DFT results

- (131)-oriented LaGeSb surface (#63): r2SCAN meta-GGA WF 3.61 eV
- (111)-oriented Al2GaTi surface (#123): r2SCAN meta-GGA WF 4.38 eV
- (10-11)-oriented Ti3Se3S surface (#176): r2SCAN meta-GGA WF 4.71 eV
- Sc2Co3Al (R-3m), (10-11) surface: r2SCAN+rVV10 WF 2.75 eV
- (321)-oriented CsCl-type USb surface: r2SCAN meta-GGA WF 3.85 eV
- (10-11)-oriented Fe4LuB surface (#191): r2SCAN meta-GGA WF 3.70 eV
- (210)-oriented rock-salt VH surface (#225): r2SCAN meta-GGA WF 3.72 eV
- (100)-oriented Ti5Ge4 surface (#14): r2SCAN meta-GGA WF 4.97 eV
- (001)-oriented W2Ta3 surface (#139): DFT (PBEsol) WF 4.06 eV
- (01-15)-oriented L11 CuPt surface: r2SCAN meta-GGA WF 5.00 eV
- (10-12)-oriented Ir2MoTi3 surface (#164): r2SCAN meta-GGA WF 3.75 eV
- (001)-oriented Ga6Co5 surface (#71): r2SCAN meta-GGA WF 4.50 eV
- (30-32)-oriented TlPdEr surface (#189): r2SCAN meta-GGA WF 3.72 eV
- (1-10)-oriented PdNi7Si8 surface (#2), non-spin-polarized: DFT (PBEsol) WF 4.50 eV
- (201)-oriented AlAu5Cu2 surface (#55): r2SCAN meta-GGA WF 5.03 eV
- (-112)-oriented RuCa4N4 surface (#2): r2SCAN meta-GGA WF 2.72 eV
- (041)-oriented NiScB4 surface (#55), non-spin-polarized: r2SCAN meta-GGA WF 4.45 eV
- (11-20)-oriented Ga2RhFe4 surface (#166): r2SCAN meta-GGA WF 4.69 eV
- (111)-oriented NiFe3 surface (#65): r2SCAN meta-GGA WF 4.47 eV
- La5Ge4 (Pnma), (100) surface: r2SCAN meta-GGA WF 2.52 eV
- Sm2Rh3Ge (R-3m), (11-23) surface: r2SCAN meta-GGA WF 3.61 eV
- (001)-oriented V5Se2 surface (#139): r2SCAN+rVV10 WF 4.26 eV
- (10-14)-oriented ZrUC2 surface (#166): r2SCAN meta-GGA WF 2.54 eV
- Hf3ZrN2 (C2/m), (20-1) surface: r2SCAN meta-GGA WF 3.45 eV